Calculated properties

VPdTe4 (Cm) by HSE03 -> magnetization M 0.2 μB/atom